Calculated properties

formula  case  functional  remark  lattice constant a [Å]  lattice constant c [Å]
wurtzite ZnO with Cd on 25% of the cation sites  (0001) film at -2% biaxial strain, one quasi-random Zn36Cd12O48 cell  r²SCAN  not checked against measurements  3.264  5.442